DFT results

With r2SCAN, we obtain for SrLaPt2In4 (Amm2) a C11 of 98.4 GPa, a C12 of 76.7 GPa, a C13 of 46.8 GPa, a C22 of 129 GPa, a C23 of 59.1 GPa and a C33 of 84.4 GPa.

With r²SCAN+rVV10, we obtain for Hg2ZnTe3 (Cc) a C46 of -6.5 GPa.

Calculations on Y11Ta5O28 (Pm) with r2SCAN yield a C44 of 88.5 GPa, a C55 of 74.4 GPa, a C66 of 107 GPa, a C15 of -2.9 GPa, a C25 of 0.4 GPa and a C35 of 0.9 GPa.

With r2SCAN, we obtain for zirconium dioxide (ZrO2) (Pnma) a C44 of 89.2 GPa, a C55 of 54.1 GPa and a C66 of 130 GPa.

With r2SCAN, we obtain for RhPt3Zn (Cmcm) a C44 of 86.7 GPa, a C55 of 121 GPa and a C66 of 110 GPa.

Calculations on La2PdSi (Amm2) with r2SCAN yield a C11 of 94.3 GPa, a C12 of 49.3 GPa, a C13 of 41.7 GPa, a C22 of 105 GPa, a C23 of 55.6 GPa and a C33 of 57.6 GPa.

With r2SCAN, we obtain for ScZrNi4In2 (P-6m2) a C11 of 215 GPa, a C12 of 112 GPa, a C13 of 93.3 GPa, a C33 of 191 GPa and a C44 of 44.0 GPa.

With r²SCAN+U, we obtain for Mg5CoO6 (C2/m) a C46 of -18.2 GPa.

Calculations on CsCo(SO4)2 (P-1) with r²SCAN+U yield a C44 of 19.3 GPa, a C55 of 20.3 GPa, a C66 of 31.0 GPa, a C14 of 0.6 GPa, a C15 of -2.9 GPa and a C16 of 3.5 GPa.

Calculations on Ca2Au6Sb (P-3m1) with r2SCAN yield a C11 of 104 GPa, a C12 of 69.6 GPa, a C13 of 78.2 GPa, a C33 of 119 GPa, a C44 of 27.8 GPa and a C14 of 16.6 GPa.

Calculations on Hf3Ir2Zn (Cmmm) with r2SCAN yield a C44 of 71.1 GPa, a C55 of 74.6 GPa and a C66 of 50.1 GPa.

With r²SCAN+rVV10, we obtain for C14H38N4NiO10 (P-1) a C44 of 10.9 GPa, a C55 of 4.7 GPa, a C66 of 4.6 GPa, a C14 of -0.5 GPa, a C15 of -2.1 GPa and a C16 of -0.9 GPa.

With r2SCAN, we obtain for ErFe6Ga6 (Immm) a C11 of 246 GPa, a C12 of 60.8 GPa, a C13 of 87.2 GPa, a C22 of 267 GPa, a C23 of 49.5 GPa and a C33 of 255 GPa.

With r2SCAN, we obtain for Y3Rh5Si2 (P4/mbm) a C11 of 217 GPa, a C12 of 96.3 GPa, a C13 of 97.8 GPa, a C33 of 267 GPa, a C44 of 65.8 GPa and a C66 of 75.1 GPa.

Calculations on La8Co3Ru (Cm) with r2SCAN yield a C44 of 15.3 GPa, a C55 of 14.1 GPa, a C66 of 14.2 GPa, a C15 of -1.0 GPa, a C25 of 0.6 GPa and a C35 of 1.4 GPa.

With r2SCAN, we obtain for Ca5Rh19P12 (P-62m) a C11 of 282 GPa, a C12 of 157 GPa, a C13 of 136 GPa, a C33 of 253 GPa and a C44 of 84.9 GPa.

Calculations on α-Ga4GeO8 (C2/m) with r2SCAN yield a C11 of 207 GPa, a C12 of 131 GPa, a C13 of 125 GPa, a C22 of 393 GPa, a C23 of 113 GPa and a C33 of 330 GPa.

With r²SCAN+rVV10, we obtain for Y6SbAs2Se3 (C2/m) a C44 of 83.2 GPa, a C55 of 41.9 GPa, a C66 of 38.3 GPa, a C15 of 20.4 GPa, a C25 of -10.3 GPa and a C35 of -7.6 GPa.

With r²SCAN+U, we obtain for ZnNiFeF6 (P4_2nm) a C11 of 137 GPa, a C12 of 108 GPa, a C13 of 96.1 GPa, a C33 of 200 GPa, a C44 of 37.4 GPa and a C66 of 89.7 GPa.

Calculations on WMnIr2 (P4/mmm) with r2SCAN yield a C11 of 421 GPa, a C12 of 190 GPa, a C13 of 206 GPa, a C33 of 507 GPa, a C44 of 205 GPa and a C66 of 250 GPa.

Calculations on MgCo3B2 (P6/mmm) with r2SCAN yield a C11 of 341 GPa, a C12 of 149 GPa, a C13 of 132 GPa, a C33 of 458 GPa and a C44 of 154 GPa.

Calculations on Mg3Au2Ga4 (C2/m) with r2SCAN yield a C46 of -11.8 GPa.

With r2SCAN, we obtain for Ti2ZnGa3 (Cmmm) a C44 of 95.0 GPa, a C55 of 97.5 GPa and a C66 of 70.6 GPa.

Calculations on BiAsO3 (P2_1/m) with r²SCAN+rVV10 yield a C46 of -4.1 GPa.